Calculations on In3GaP3Sb (Cm) with PET-OMAD-S (machine-learned potential) yield a formation energy of -0.2 eV per atom.
Calculations on Ca2LiIn3Al4 (P-4m2) with HSE06 (remark: doubtful: it includes the strain energy of another functional's geometry) yield a formation energy of -0.2 eV per atom.